Crystal, Space group, Functional, Theoretical band gap [eV]
WRuSi, F-43m, rev-vdW-DF2, 0.00